1. C54 titanium digermanide (Fddd), -0.5% axial strain in the [001] direction: HSE lowest optical phonon at the zone centre (negative if imaginary) 95.53 cm⁻¹
2. Zr3NiAuCuAl3 (P-6): GGA-PBEsol volume 16.7 Å³/atom
3. MgHfN2 (R-3m), cell parameters taken from MgTiN2: r²SCAN calculated smallest direct gap 2.341 eV
4. Rb2YScSe3S (Pm): SevenNet-0 (machine-learned potential) shear modulus (Hill average) 20.30 GPa, Young's modulus (Hill average) 51.74 GPa, highest zone-centre vibration of the computed cell 239.3 cm⁻¹, energy of mixing from Rb2YScSe4 and Rb2YScS4 in the P2/m structure 0.037 meV/atom, Poisson's ratio (Hill average) 0.275, longitudinal speed of sound in a polycrystal 3.988 km/s
5. MgCdO2 (R3m), +3.6% isotropic strain within the (0001) plane: rVV10 volume 15.2 Å³/atom
6. MgHg3Se4 (P-43m): GGA-PBEsol calculated band gap 0.00 eV
7. tungsten diarsenide (P6422): GGA-PBEsol volume 15.9 Å³/atom
8. HgZnSn2Sb4 (I-4), +4.5% shear strain between [110] and [001]: r²SCAN lowest optical phonon at the zone centre (negative if imaginary) 32.91 cm⁻¹
9. CdCu (P4/mmm): r²SCAN density 9.322 g/cm³, mean distance to the nearest neighbour 2.731 Å, lattice constant a 3.185 Å, lattice constant c 3.090 Å, mean distance from the Cd site to its 12 nearest neighbours 2.867 Å
10. BiAlO3 (Cm): HSE06+BSE refractive index at 589 nm with excitons 2.415
11. BaPtZn (P63/mmc): GGA-PBEsol density of states within about 0.2 eV of the Fermi level 0.463 states/eV per atom
12. gallium(I) chloride (C2/m): rVV10 (remark: doubtful: it relaxed to a cell whose proportions differ from the given one's by over 8%) lowest optical phonon at the zone centre (negative if imaginary) 50.40 cm⁻¹